| compound | space group | experiment | functional | remark | result |
|---|---|---|---|---|---|
| anatase TiO2 | I41/amd | band gap = 3.2 eV (anatase, bulk) | CAM-B3LYP | - | calculated energy band gap 6.60 eV |
| rock-salt ZrC | Fm-3m | zone-centre TO phonon = 13 THz (zone-centre optical mode, TO and LO not distinguished) | PET-OMAD-S (machine-learned potential) | without LO-TO splitting | highest phonon wavenumber at q = 0 (without LO–TO splitting) 399 1/cm |